Computed values

Q: What does r2SCAN molecular dynamics give for the recoil ejection of Cu from the surface of F/Cu(111) at a coverage of 4.6 atoms/nm² (Cu launched straight out along the surface normal, E_recoil = 5.57 eV, 9×Cu-Cu + 1×Cu-F bonds, 1.45 Å under the highest atom, A = 0.66 nm², T = 0 K, one run) (remark: may be off, as the trajectory didn't conserve energy well)?
A: The surface-normal KE of Cu (t = 14.14 fs) is 5.01 eV, the surface-normal KE of Cu (t = 26.02 fs) is 4.21 eV, the surface-normal KE of Cu (t = 41.41 fs) is 3.49 eV, the surface-normal KE of Cu (t = 58.52 fs) is 2.65 eV, the surface-normal KE of Cu (t = 77.91 fs) is 1.84 eV and the surface-normal KE of Cu (t = 100.79 fs) is 1.20 eV.